Calculations on the reaction O-[C4H12NSi]* + MoOCl4 → O-MoCl4(O[C4H12NSi])* at a full inhibitor layer of bis(dimethylamino)dimethylsilane (bound by SiMe2(NMe2)2 + H* → SiC4H12N* + C2H7N; 2.1 per nm²) on amorphous SiO2 with 4.1 OH per nm² (1.45 nm² cell) with r2SCAN+rVV10 (remark: not checked against measurements; one patch of a glass that a learned potential made; the adsorbed precursor is ionized, so this holds only at about one per cell; the slab has a lower form) yield a transition-state energy relative to the adsorbed state of 2.07 eV.
With RPBE//r2SCAN+rVV10, we obtain for the reaction N-Hf(NH2)(NMe2)2* + NH3 → N-Hf(NH2)2(NMe2)* + HNMe2 (co-reactant's ligand exchange; following N-H* + Hf(NMe2)4 → N-Hf(NMe2)3* + HNMe2 and then N-Hf(NMe2)3* + NH3 → N-Hf(NH2)(NMe2)2* + HNMe2; the grafted Hf is bonded to one NH and one NH2 of the surface) on β-Si3N4(0001) with 6.0 surface NH2 and 6.0 surface NH species per square nanometre (periodic surface cell, 1.50 nm²) (remark: r2SCAN+rVV10 missed its lab check on barriers) a forward reaction barrier from the adsorbed state of 0.72 eV, a ΔETS with reactants at infinite separation as reference of 0.51 eV, an activation energy of the reverse reaction starting from the adsorbed products of 0.32 eV and an effective energy barrier including the desorption step (largest climb from any state to any later state) of 0.72 eV.
With rev-vdW-DF2//r2SCAN+rVV10, we obtain for the etch step (*Si)SiBr3 → *SiBr + SiBr2(g) (SiBr2 leaving) on mono-H-terminated Si(111), one H per top-layer Si (1.15 nm^2 surface supercell) (remark: r2SCAN+rVV10 missed its lab check on barriers) a ΔE‡ of 1.48 eV, an Ea,rev (from the adsorbed products) of 0.30 eV and an overall activation barrier including product desorption (maximum energy increase from any state to a subsequent one) of 1.51 eV.
With optB88-vdW//r2SCAN+rVV10, we obtain for the reaction Mo(NMe2)4 → C8H23MoN4* + H* (by C-H scission; Mo(NMe2)4 = tetrakis(dimethylamido)molybdenum) on bare Co(0001) (0.84 nm² cell) (remark: r2SCAN+rVV10 missed its lab check on barriers; crowded by its periodic images) a transition-state energy relative to the adsorbed state of 0.71 eV and a ΔE‡ relative to the separated reactants of -1.99 eV.
Calculations on the reaction C3H9OSi* + H* → C3H10OSi at a full inhibitor layer of chlorotrimethylsilane (bound by SiMe3Cl + H* → SiC3H9* + HCl; 2.5 per nm²) on amorphous HfO2 with 6.7 OH per nm² (1.19 nm² cell) with optB88-vdW//r2SCAN+rVV10 (remark: r2SCAN+rVV10 missed its lab check on layers' densities and losses; one patch of a glass that a learned potential made) yield an activation energy (E_act) of 0.74 eV, a reaction energy excluding product desorption of 0.72 eV, an overall reaction energy to the desorbed, non-interacting products of 2.25 eV and a product desorption energy of 1.53 eV.
With rev-vdW-DF2//r2SCAN+rVV10, we obtain for the reaction GeH4 → GeH3* + H* (with the H going to the surface's O) on non-crystalline Al2O3 with 7.2 surface OH groups per square nanometer (simulation cell cross-section 1.11 nm²) (remark: r2SCAN+rVV10 missed its lab check on barriers; includes a surface proton's move; one patch of a glass that a learned potential made; the slab has a lower form) a transition-state energy relative to the adsorbed state of 1.44 eV.
With HSE06-D3(BJ)//r2SCAN+rVV10, we obtain for the etch step *ZrF5 + HF(g) → *ZrF5-F + H (on 1 O) (HF splitting its H-F bond) on fluorinated monoclinic ZrO2(-111), with 18.0 F per nm² (supercell cross-section 1.33 nm²) (remark: not checked against measurements; a lower path may exist; a surface atom is also pulled from its site; the surface is metastable, as it has a lower form) a ΔE‡ relative to the adsorbed reactants of 1.63 eV, a saddle-point energy relative to the separated-reactant asymptote of 0.96 eV and a backward activation energy Ea,b of 0.32 eV.
Calculations on the reaction BH3(g) → BH2* + H* (dissociative adsorption; BH2 goes to the Si atom and H to the P atom) at the two atoms of one dimer (bare Si and bare P) on clean silicon (001) surface with a 2×1 reconstruction (periodic surface cell, 2.36 nm²) with r2SCAN+rVV10 (remark: this method missed its lab check on barriers; a lower path may exist) yield a forward reaction barrier from the adsorbed state of 1.05 eV, a ΔETS with reactants at infinite separation as reference of -0.65 eV and a ΔE‡_rev of 0.52 eV.
With rev-vdW-DF2//r2SCAN+rVV10, we obtain for the etch step (*Ge)2GeF2 + HF(g) → (*Ge)GeF3 + *GeH (HF breaking the Ge-Ge back bond; once the site has reacted with 1 F2) on Si0.5Ge0.5(100)-(2×1), with one F on each dimer atom (1.22 nm^2 surface supercell) (remark: r2SCAN+rVV10 missed its lab check on barriers; one random arrangement of the alloy) an intrinsic barrier from the adsorbed state of 1.76 eV, a saddle-point energy relative to the separated reactants of 1.30 eV and an activation barrier in the reverse direction of 1.26 eV.
With rev-vdW-DF2//r2SCAN+rVV10, we obtain for the reaction OctSH → C8H17S* + H* (by C-H scission; OctSH = 1-octanethiol) on clean (110) surface of tungsten (simulation cell cross-section 1.48 nm²) (remark: r2SCAN+rVV10 missed its lab check on barriers; crowded by its periodic images) a transition-state energy relative to the adsorbed state of 0.83 eV and a ΔE‡ relative to the separated reactants of -1.44 eV.
With optB88-vdW//r2SCAN+rVV10, we obtain for the reaction Ge-H* + Ge2H6 → Ge-GeH3* + GeH4 on Ge(100)-(2×1), with one H on each dimer atom (1.28 nm² cell) (remark: r2SCAN+rVV10 missed its lab check on barriers; a lower path may exist) a transition-state energy relative to the adsorbed state of 1.93 eV and a ΔE‡ relative to the separated reactants of 1.46 eV.
Calculations on the ligand transfer F* + HCl → Cl* + HF, which hands Cl to a top Zn atom (originally bonded to 4 F and 1 O) on fluorinated wurtzite ZnO (10-10) surface with an F coverage of 11.9 nm⁻² (1.34 nm^2 surface supercell) with HSE06-D3(BJ)//r2SCAN+rVV10 (remark: r2SCAN+rVV10 missed its lab check on barriers; the surface is metastable, as it has a lower form) yield an intrinsic barrier from the adsorbed state of 0.11 eV, a saddle-point energy relative to the separated reactants of -0.22 eV and an Ea,rev (from the adsorbed products) of 0.30 eV.
With r2SCAN+rVV10, we obtain for the reaction SiH3* + H* → SiH2* + H2(g) (elimination from an adsorbed fragment; the group's H leaves with the other site's H) at two neighbouring atoms of a step's edge (Si-SiH3 and Si-H) on 4H-polytype SiC, (000-1) surface with bilayer steps, remaining dangling bonds terminated by H (periodic surface cell, 2.62 nm²) (remark: not checked against measurements) a forward reaction barrier, Ea,fwd of 3.23 eV and an activation energy of the reverse reaction starting from the adsorbed products of 1.78 eV.
With HSE06-D3(BJ)//r2SCAN+rVV10, we obtain for the reaction O-H* + MoO2Cl2 → O-MoO2Cl* + HCl (first ligand exchange) on hydroxylated β-Ga2O3(010), with 5.8 terminal OH and 5.8 bridging OH per nm² (1.37 nm² cell) (remark: r2SCAN+rVV10 missed its lab check on barriers; a higher saddle may lie on the way) a forward reaction barrier from the adsorbed state of 1.06 eV, a ΔETS with reactants at infinite separation as reference of -0.69 eV and an activation energy of the reverse reaction starting from the adsorbed products of 0.67 eV.
Calculations on the reaction C5H4N* + H2 → pyridine + H* at a full inhibitor layer of pyridine (bound by pyridine → C5H4N* + ½ H2; 4.5 per nm²) on clean TiN(100) surface (simulation cell cross-section 1.78 nm²) with r2SCAN+rVV10 (remark: this method missed its lab check on layers' densities and losses) yield a transition-state energy relative to the adsorbed state of 0.65 eV, a ΔE‡ relative to the separated reactants of 0.47 eV, a final-state energy with products adsorbed, relative to reactants at infinite separation of -0.50 eV, an overall reaction energy, separated reactants to separated products of 0.79 eV and a product desorption energy of 1.29 eV.
With PBE0-D3(BJ) on r2SCAN+rVV10 geometries, we obtain for the reaction Si-N + NH3 → Si-NH2 + H-N of one molecule with one Si-N bond in a-Si4O5N2 (on average for 3 bonds taken as representative) (remark: barely checked against measurements; a learned potential made the glass; probably about 0.2 eV too low, to judge by coupled cluster on molecules; at some sites the attacked bond doesn't fully break; at some sites a higher saddle may lie on the way; at some sites it includes the molecule's move from another atom, where it may react more easily) a transition-state energy above the molecule's lowest state beside the bond of 2.12 eV.
Calculations on the reaction RuCp2 → Ru(C5H5)* + C5H5* (dissociative adsorption) on Ru(0001), with a quarter layer of O in hcp hollows (2×2) (1.01 nm² cell) with r2SCAN+rVV10 (remark: this method missed its lab check on barriers; a higher saddle may lie on the way; the saddle covers only part of the step) yield a forward reaction barrier from the adsorbed state of 0.81 eV, a ΔETS with reactants at infinite separation as reference of -0.30 eV, a ΔE‡_rev of 0.72 eV and an Ea,overall (largest energy increase from any state to a later one) of 0.81 eV.
Calculations on the reaction MoCl5 → MoCl4* + Cl* at a full inhibitor layer of imidazole (bound by imidazole → C3H3N2* + ½ H2; 5.9 per nm²) on bare Mo(110) (1.54 nm² cell) with optB88-vdW//r2SCAN+rVV10 (remark: not checked against measurements; the adsorbed precursor is ionized, so this holds only at about one per cell) yield a transition-state energy relative to the adsorbed state of 1.96 eV.